Computed values

HSE06-D3(BJ)//r2SCAN+rVV10 predicts that MoO2Br2 adsorbed on amorphous SiO2 with 4.1 OH/nm² (1.45 nm² supercell) (remark: not checked against measurements; one patch of a glass that a learned potential made; the slab has a lower form) has a molecular adsorption energy (negative if bound) of -1.15 eV. r2SCAN+rVV10 on rescaled rev-vdW-DF2 geometries predicts that atomic O on the Si-terminated MnP-type RhSi(011) surface (axes b < a < c, 1.3 O atoms/nm², most stable site) (remark: the same calculation in rev-vdW-DF2 missed its lab check on pure metals) has an adsorption energy (O taken from gaseous H2O minus H2, negative if exothermic) of 0.12 eV. r2SCAN on r2SCAN+rVV10 geometries gives the reaction Si-O + HCl → Si-Cl + H-O of one molecule with one Si-O bond in organosilicate glass (SiCOH) with CH3/Si = 1 (Si22C22O33H66 model) (bond with the minimum transition-state energy among those sampled) (remark: barely checked against measurements; the glass is a bond-switching model; probably about 0.2 eV too low, to judge by coupled cluster on molecules) an activation barrier (from the molecule's lowest state beside the bond) of 1.32 eV. r2SCAN meta-GGA gives an oxygen substitutional on carbon in 4H-carborundum (space group P6_3mc) (4H phase, q = +2, C lattice site with 4 C–Si distances of 1.88–1.90 Å) (remark: such values missed their lab check) an initial-state C 1s binding-energy shift from the perfect crystal (mean over 12 atoms 3.1 Å from the defect's centre) of 0.97 eV. DFT (PBEsol) predicts that the band of the Si-N stretch of NH2 bonded to Si (mixed with the motion of the slab's own bonds; one mode per cell) at the reacting site after the step N-H* + SiMe2(NMe2)2 → N-SiMe(NMe2)2* + CH4 on (0001) face of beta-Si3N4 carrying 6.0 NH2 sites and 6.0 NH sites per nm² (cell area 1.5 nm²) (remark: the product may have lower forms) has a mean length of the stretching bonds of 1.729 Å. HSE06 hybrid DFT gives an O vacancy in a stack of monoclinic HfO2(010) between Pt(111) electrodes (9.7 Å from the electrode's outer plane at interface 1, in the monoclinic HfO2, at a site bonded to 3 Hf, 9.4×10¹³ per cm²) (remark: one site in one model; includes a wider rearrangement of the stack; a lone defect's would differ; includes a false magnetism of the electrode; far spins add noise; not checked against measurements) a formation energy at the electrode's Fermi level (against O2 molecules) of 5.43 eV, a scavenging energy to move this site's O into the electrode (negative if favourable) (between the electrode's inner atoms) of 6.60 eV and an energy to move this site's O to the nearer interface (negative if favourable) of 3.23 eV. PBEsol + Boltzmann transport with a constant relaxation time gives cubic Laves phase NbBe2 (r2SCAN-relaxed structure) (remark: the same calculation in r2SCAN missed its lab check on Hall coefficients for a constant mean free path) an ordinary weak-field Hall coefficient at 295 K (negative if electron-like) of -2.64 ×10⁻¹⁰ m³/C. r2SCAN meta-GGA predicts that the tetragonal (P42/nmc) phase of ZrO2 doped with Yb on 18.8% of cation sites, with 4.69% of the O sites vacant for charge compensation (σ = 0, single SQS configuration, Zr26Yb6O61) (remark: not checked against measurements; the tetragonal cell has distorted in this method; nearer to cubic than to tetragonal) has a shortest edge of the pseudocubic cell of 5.143 Å, a middle edge of the pseudocubic cell of 5.147 Å and a longest edge of the pseudocubic cell of 5.152 Å. transition-state theory on r2SCAN+rVV10 (no better than guessing on published processes) predicts that the initial uptake of bis(ethylcyclopentadienyl)ruthenium after the inhibitor butanethiol (100 Pa; a layer with a one-molecule gap in each cell wherever it stays) on clean TiN(100) vs. amorphous Si3N4 (4.3 NH2/nm², 4.3 NH/nm²) (at 10 Pa precursor) (remark: this method missed its lab check on sticking probabilities; first steps on ideal surfaces, not a film's selectivity; one patch of a glass that a learned potential made; the slab has a lower form; this approach missed its lab check on selectivity; uptake on Si3N4 is rough; uptake on TiN(100) is rough) has a log10 of the uptake rate on TiN(100) over that on Si3N4 (150 °C) of -7.1, a log10 of the uptake rate on TiN(100) over that on Si3N4 (250 °C) of -5.7 and a log10 of the uptake rate on TiN(100) over that on Si3N4 (350 °C) of -4.7. r2SCAN meta-GGA predicts that diffusion of oxygen-site sulfur via oxygen vacancies in alpha-aluminum(III) oxide (space group R-3c) (path: the lowest for long-range travel, charge +2) (remark: a rival form or path lies close; not checked against measurements) has a lowest principal value of the saddle's elastic dipole less the ground state's orientation average (positive if it expands the crystal) of -5.3 eV, a middle principal value of the saddle's elastic dipole less the ground state's orientation average (positive if it expands the crystal) of 11.5 eV and a highest principal value of the saddle's elastic dipole less the ground state's orientation average (positive if it expands the crystal) of 14.3 eV. HSE06 ΔSCF predicts that an O atom (bonded to 2 Si at 1.61 to 1.62 Å with an angle of 137°; 4.0 Å from the defect's centre; 2.1 Å into the amorphous SiO2 from the SiO2/HfO2 interface nearest the channel's upper face) at interstitial H (charge -1; 2.2 Å into the amorphous SiO2 from the Si0.75Ge0.25/SiO2 interface at the channel's upper face) in a stack of HfO2/SiO2 on Si0.75Ge0.25(001) pseudomorphically strained to Si (remark: atoms' shifts narrowly missed their lab check; one small model of the interface; the alloy is an ordered stand-in; includes a wider rearrangement of the stack; atoms move off their sites) has a core-level O 1s binding-energy shift (relative to the same atom without the defect) of -0.12 eV. DD-RSH-CAM gives a palladium substitutional on hafnium in HfO2 (hafnium(IV) oxide) (space group Pca2_1) (remark: less sure for a partly filled d or f shell) a transition level above valence band (-2/-3) of 4.75 eV, a transition level below conduction band (-2/-3) of 2.35 eV, a transition level above valence band (-3/-4) of 5.53 eV and a transition level below conduction band (-3/-4) of 1.58 eV. DFT-LDA predicts that W-doped anatase TiO2 (2 W on Ti sites and 1 Ti vacancy per 8 formula units) (energetically preferred among sampled configurations, mechanically free, P2 structure, axes a ≤ b of the anatase parent cell) (remark: not checked against measurements; includes local shifts around the defects) has a mean polar displacement of Ti along a of 0.023 Å, a mean polar displacement of Ti along b of 0.023 Å, a mean polar displacement of Ti along c of 0.000 Å and an ionic polarization from formal charges of 5.4 μC/cm². RPBE on r2SCAN geometries predicts that vacancy-mediated aluminum diffusion in HfN (hafnium(III) nitride) (space group Fm-3m) (on the N sublattice, in a pair with one N vacancy) (remark: the same calculation in r2SCAN missed its lab check) has an activation energy of diffusion at a fixed vacancy concentration of 2.40 eV. HSE06 on r2SCAN geometries gives a Ga atom (bonded to 4 O; 3.91 Å from the defect) at an O vacancy holding one H (charge +1; as H on metal; the missing O was bonded to 1 In and 2 Ga; nearest metals Ga at 2.1 Å, In at 2.3 Å, Ga at 2.7 Å, Ga at 3.3 Å and In at 3.5 Å) in amorphous InGaO_x (In/Ga = 3/1) (remark: such values missed their lab check; a learned potential made the glass) a quadrupole coupling C_Q of ⁷¹Ga of 33.3 MHz. r2SCAN meta-GGA predicts that polar Pca2₁ orthorhombic Hf0.5Zr0.5O2 ((101) film, -3% biaxial strain, Hf16Zr16O64 SQS cell, single domain, axis 1 = long axis, axis 3 ∥ P (fluorite reference)) (remark: not checked against measurements) has an elastic constant C44 of 100 GPa, an elastic constant C55 of 97 GPa and an elastic constant C66 of 146 GPa. DLPNO-CCSD(T)/CBS//B3LYP-D4 plus ωB97M-V/SMD solvation predicts that the aqueous reaction Si(NH2)2(OH)-NHSiH3 + HF2⁻ (Si–N scission, SiN_x cluster model) (3 additional explicit waters, etchant concentration 1 mol/L, associative mechanism, alternative to the lowest-energy path located) (remark: this method missed its lab check; ωB97M-V's Si-N barriers are far below those from measured etch rates) has a Gibbs energy barrier at 25 °C (largest rise from the reactants or any minimum reached first) of 93.7 kJ/mol. r2SCAN-D4//ωB97X-D3(BJ) gives gaseous TiF2 (name: titanium difluoride) (remark: not checked against measurements) an adiabatic ionization energy of 7.87 eV, a vertical electron affinity of 0.82 eV, an adiabatic electron affinity of 0.83 eV and an anion vertical detachment energy of 0.97 eV. RPBE predicts that Ir self-diffusion along the Σ7 (321)[-111] symmetric tilt grain boundary in fcc Ir (remark: the same calculation in r2SCAN missed its lab check) has a migration barrier of the Ir vacancy (along [-111]) of 0.60 eV, a migration barrier of the Ir vacancy (along [1-45]) of 1.18 eV, a migration barrier of the Ir self-interstitial (along [-111]) of 1.21 eV and a migration barrier of the Ir self-interstitial (along [1-45]) of 1.56 eV. r2SCAN+rVV10 predicts that the reaction H2O(g) → OH* + H* (dissociative adsorption; OH goes to the Si atom and H to the Ge atom) at the two atoms of one dimer (bare Si and bare Ge) on otherwise H-covered Si(001)-2×1 (2.36 nm² cell) (remark: this method missed its lab check on barriers) has an activation barrier (from the adsorbed state) of 0.33 eV, a transition-state energy (relative to the separated reactants) of -0.47 eV and a reverse barrier of 1.97 eV. rev-vdW-DF2//r2SCAN+rVV10 predicts that the reaction SiH4(g) + H* → SiH3* + H2(g) (exchange with a surface group; the molecule's Si atom gives one of its own H atoms to the leaving group, and takes the surface's) at a surface Si atom at a step's edge on H/Si(001)-(2×1) with unrebonded SB-type steps (4.73 nm² surface cell) (remark: not checked against measurements; a lower path may exist) has an activation barrier (from the adsorbed state) of 2.21 eV, a transition-state energy (relative to the separated reactants) of 2.02 eV, a reverse barrier (from the adsorbed products) of 2.10 eV and an overall barrier (largest rise from any state to a later one, desorption included) of 2.21 eV. r2SCAN meta-GGA gives Sb on Ga's site in InGaZnO4 (space group P2/m) (with its cations ordered, net spin 1 μB at charge +1 and 0 μB at charge 0) (remark: one charge is never the lowest (negative U); such values missed their lab check) a relaxation energy (charge +1, from the geometry of charge 0) of 0.99 eV, a Huang Rhys factor (charge +1, from the geometry of charge 0) of 39, an effective phonon energy (charge +1, along the +1/0 configuration coordinate) of 20 meV, an effective phonon energy (charge 0, along the +1/0 configuration coordinate) of 23 meV and an emission width at 0 K (hole capture at charge 0) of 0.44 eV. PBEsol on r2SCAN+rVV10 geometries gives rutile-phase TiO2 containing 2 Dy in place of Ti and 1 vacant O site per 8 formula units (lowest-energy ordering found, stress-free Imm2 structure, ideal rutile setting with a ≤ b) (remark: not checked against measurements) a mean Born effective charge of O along a of -2.61 e, a mean Born effective charge of O along b of -2.61 e and a mean Born effective charge of O along c of -3.01 e. r2SCAN with semicore states predicts that an O atom (bonded to 1 In and 3 Zn at 1.98 to 2.24 Å) in amorphous InZnO_x (In/Zn = 1/2) (no defects, quench #2) (remark: such values missed their lab check; a learned potential made the glass) has a quadrupole coupling C_Q of ¹⁷O of 1.28 MHz. RPBE//rev-vdW-DF2 predicts that Si2H6* → SiH3SiH2* + H* on Rh(111) precovered with 6.0 Cl/nm² (surface cell area 1.01 nm²) (remark: it may split as it lands; the saddle has no imaginary mode on a rigid slab; the saddle is mainly another motion than the bond's breaking; the reactant is unbound in this method, so this means little) has an activation barrier from the adsorbed reactant of 0.17 eV. PBEsol + dilute-defect thermodynamics gives Al3V (space group I4/mmm) (0.2 at.% excess Al, D022 structure) (remark: the same calculation in r2SCAN missed its lab check on diffusion in compounds; uses lower magnetic states in which it wasn't relaxed) an effective activation energy at 300 °C of diffusion by the Al antisite-vacancy pair, formation plus migration (along c) of 4.67 eV. transition-state theory on HSE06-D3(BJ)//r2SCAN+rVV10 gives the reaction Ga (adatom) + Si (top layer) → Ga (top layer) + Si (adatom) (an adatom's exchange into the top layer) on clean Si(001)-(2×1) surface, ε_xx = ε_yy = −3.0% (2.22 nm² surface cell) (remark: not checked against measurements; a bare dimer is flat rather than buckled in some state; a structure isn't fully relaxed) a log10 of the rate constant of crossing the barrier in s⁻¹ (400 °C) of 3.7, a log10 of the rate constant of crossing the barrier in s⁻¹ (600 °C) of 5.8, a log10 of the rate constant of crossing the barrier in s⁻¹ (800 °C) of 7.2 and a log10 of the rate constant of crossing the barrier in s⁻¹ (1000 °C) of 8.1. r2SCAN meta-GGA gives H at a (10-11)[1-210] STGB in hcp Ru (interstitial impurity, 7.6 impurity atoms per nm²) a shortest H-Ru distance of 1.92 Å, a Bader charge of the H solute of -0.23 e and an expansion normal to the boundary, relative to the clean one of 0.09 Å. HSE06 on r2SCAN+rVV10 geometries predicts that strontium-doped HfO2 in the polar Pca2_1 phase, Sr on 3.12% of cation sites with compensating V_O on 1.56% of O sites ((001) epitaxial film, biaxial strain of -3%, alloy modelled by one Hf31SrO63 SQS, spatially uniform switching by oxygen transit through the metal planes, via Pbcm) has a computed band gap (at the transition state) of 4.99 eV. ωB97M-V without VV10//ωB97X-D3(BJ) gives gaseous W(CO)5(NCMe) (name: (acetonitrile)pentacarbonyltungsten) (remark: not checked against measurements) a mean static electronic polarizability of 25.2 Å³. binary-encounter-Bethe (BEB) theory on Hartree-Fock orbitals with an ωB97M-V threshold gives gaseous WCl5(OH) (name: pentachloro(hydroxo)tungsten) (remark: not checked against measurements; Hartree-Fock's electronic state may differ from DFT's) a total electron-impact ionization cross section at 100 eV of 19.5 Å², a total electron-impact ionization cross section at 200 eV of 15.5 Å², a total electron-impact ionization cross section at 500 eV of 9.10 Å² and a total electron-impact ionization cross section at 1000 eV of 5.51 Å². transition-state theory on optB88-vdW//r2SCAN+rVV10 (no better than guessing on published processes) predicts that the initial uptake of tetrakis(ethylmethylamido)hafnium with no inhibitor on bare Cu(111) surface relative to amorphous Al2O3 with 7.2 OH nm⁻² (at 10 Pa precursor) (remark: r2SCAN+rVV10 missed its lab check on sticking probabilities; first steps on ideal surfaces, not a film's selectivity; one patch of a glass that a learned potential made; the slab has a lower form; this approach missed its lab check on selectivity; uptake on Al2O3 may be too high; uptake on Cu(111) may be too high) has a log10 of the uptake rate on Cu(111) over that on Al2O3 (150 °C) of 0.0, a log10 of the uptake rate on Cu(111) over that on Al2O3 (250 °C) of 0.0 and a log10 of the uptake rate on Cu(111) over that on Al2O3 (350 °C) of -0.3.